First-principles data

According to r2SCAN+rVV10, polar orthorhombic (Pca21) ZrO2 with Y on 6.25% of the cation sites and compensating vacancies on 1.56% of the O sites (clamped to the polar phase's (111) plane at -2% biaxial strain, in its own lowest orientation, one quasi-random Zr30Y2O63 cell) has an average effective coordination number of Y of 6.4, a mean bond length at Y sites of 2.244 Å, an average effective coordination number of Zr of 6.7, a mean bond length at Zr sites of 2.131 Å, an average effective coordination number of O of 3.4 and a mean bond length at O sites of 2.134 Å.